HSE06 gives a Ga vacancy near the interface of Al2O3 on In0.5Ga0.5As(110) (1.0 Å into the In0.5Ga0.5As from interface 1, the upper (110) face of In0.5Ga0.5As against Al2O3, at a site bonded to 3 As + 1 O) (remark: one site in one model; one charge is only metastable; the defect moves or rebonds away from this site; includes a wider rearrangement of the stack; not converged with the cell's size; this method missed its lab check) a thermodynamic charge-state transition energy (+3/+2) from the valence band top of In<sub>0.5</sub>Ga<sub>0.5</sub>As of -0.17 eV, a CTL (+3/+2) depth below the In<sub>0.5</sub>Ga<sub>0.5</sub>As CBM of 0.69 eV, a thermodynamic transition level ε(+3/+2) relative to the valence band maximum of amorphous Al<sub>2</sub>O<sub>3</sub> of 3.93 eV, a separation between the amorphous Al<sub>2</sub>O<sub>3</sub> conduction-band edge and the +3/+2 trap level, E<sub>C</sub> − E<sub>t</sub> of 1.51 eV, a thermodynamic charge-state transition energy (+3/+1) from the valence band top of In<sub>0.5</sub>Ga<sub>0.5</sub>As of -0.23 eV and a CTL (+3/+1) depth below the In<sub>0.5</sub>Ga<sub>0.5</sub>As CBM of 0.75 eV.